| Compound | Symmetry | Case | Theory | Remark | Electron affinity χ [eV] |
|---|---|---|---|---|---|
| Zn5SSe2Te2(100) surface | I-4m2 | 8.2 Å thick | r²SCAN | - | 3.4 |
| Ga2AlB2P5 | Cm | (010) surface, 5.3 Å film | MS1 | - | 5.2 |
| MgCdZn3Te5 | - | slab model of the (010) surface, ~9 Å thick, indexed on the ordered crystal's axes, outermost Te replaced by Se | PBEsol | - | 3.9 |
| ZrS2Br2 | - | V_{Zr}^0 in a sheet, supercell of 30 atoms | r²SCAN | - | 6.2 |
| KICl2(001) surface | C2/c | 13.0 Å thick | r²SCAN | - | 4.0 |
| Ga2AlAsSe3(010) surface | Cm | 9.7 Å thick | MGGAC | doubtful: the cell's symmetry or starting geometry may have kept it from a lower structure | 4.1 |
| TlZnCl3 | C2/m | (001) surface, 19.4 Å film | vdW-DF3-opt1 | doubtful: the cell may not be fully relaxed | 3.2 |
| Sn2HgS3(110) surface | I4/mmm | 11.5 Å thick | vdW-DF-cx | - | 4.0 |